DFT results

ferroelectric orthorhombic hafnium dioxide, F_O–Ti_Hf, charge -1, spin 1, on the O site with 3 Hf at a mean 2.10 Å, about C1 symmetry, nucleus: Hf with 7 O at 2.06 to 2.22 Å, 3.37 Å from the atom with the most spin / PBEsol on HSE06 geometries (remark: the electron may be partly the host's own) / spin-up minus spin-down electron count in the atom's Voronoi cell 0.023 electrons
H abstraction from adsorbed SiH2OC(CH3)(CHC(CH3)(O)), giving SiHOC(CH3)(CHC(CH3)(O))* + H*, on Co(0001) / rev-vdW-DF2 (remark: the barrier may be far too high, as the path may not begin at the reactant's lowest pose) / q_Bader(ads) at the TS -0.61 e
the gas-phase dissociative ionization e⁻ + Se(tBu)2 → Se(tBu)⁺ + tBu + 2 e⁻ / B2GP-PLYP-D3(BJ)//ωB97X-D3(BJ) (remark: not checked against measurements) / thermodynamic threshold (T = 0 K) 10.70 eV
Ga at the Σ7 (321)[-111] symmetric tilt grain boundary in bcc Mo, 1 solute atom per 0.93 nm² / r²SCAN (remark: only its sign was checked against measurements) / Rice-Wang embrittlement energy per solute atom, signed negative for embrittlers and positive for cohesion enhancers, solute at its lowest-energy site on either fracture surface -0.87 eV / ΔW_sep (solute at its lowest-energy fracture-surface site) -0.15 J/m^2